CHGNet 0.3.0 (machine-learned potential) gives Sr2CaZr3O9 (P4/mmm, No. 123) (under 4.5 GPa) a volume of 14.3 Å³ per atom.